Calculated properties

Pb5SnS6 [P2/m], (110) surface, 10.8 Å film by DFT (LDA) (remark: doubtful: it includes the strain energy of another functional's geometry) => surface energy σ 0.62 J m⁻²
AlVO4 [P2/c], neutral Li interstitial, 24-atom cell by mBJ => total spin moment per cell 1 Bohr magnetons, maximum spin magnetic moment on a single atom 0.878 Bohr magnetons
intermetallic V7Rh [Im-3m], neutral vacancy on the vanadium sublattice (v_V) (next to 2 Rh and 6 V), 32-atom supercell, Rh-rich conditions by DFT-HSE06 (remark: doubtful: it includes the strain energy of another functional's geometry) => E_form 2.68 eV
MgPb3TeS2Se [P1] by MACE-MPA-0 (machine-learned potential) => E_form -0.63 eV atom⁻¹
intermetallic U3Fe2PtGa3 [P-6] by DFT-PBEsol (remark: doubtful) => total magnetic moment per atom 0.31 μ_B/atom
barium calcium zinc sulfide BaCaZnS3 [Cmcm], Ga substituting for Zn (GaZn), site fraction 1/6 by DFT-r2SCAN => a-axis length 4.138 Å, lattice parameter b 13.57 Å, lattice constant c 10.60 Å, average of the 4 shortest interatomic distances from the doping site 2.416 Å, atomic volume change ΔΩ/Ω_0 0.649 %
hafnium tantalum vanadium sulfide HfTaV2S8 [P2/m], nanosheet, 1-layer by PBEsol+DMFT => max. long-lived d moment (PM state) 1.161 Bohr magnetons, largest instantaneous d-shell moment m_inst 2.021 Bohr magnetons, ratio of the quasiparticle effective mass to the band mass 2.086
BiSc4Te2S [Pmmm] by PET-OMat-S (machine-learned potential) => cell volume per atom 24.1 Å³ per atom
lanthanum rhodium palladium phosphide LaRhPdP2, film with its surfaces parallel to the (100) planes, ~8 Å thick, indexed on the ordered crystal's axes by LDA+U => work function Φ 4.31 eV
MgTi3Co4 [R-3m], Ru substituting for Co (next to 6 Co, 1 Mg and 7 Ti), 1 in 16 by DFT-PBEsol => substitution energy E_sub -0.47 eV
Ti3Nb2Al2C3 [R3m], Zr substituting for Nb (site 2 of 2), 25% Zr by AM05 => mean density of states in a window of roughly ±0.4 eV centred on E_F 0.362 states/eV per atom
intermetallic CrPt4Cu3 [C2/m] by DFT-HSE06 => mean density of states in a window of roughly ±0.4 eV centred on E_F 0.349 states/eV per atom, maximum spin magnetic moment on a single atom 3.264 Bohr magnetons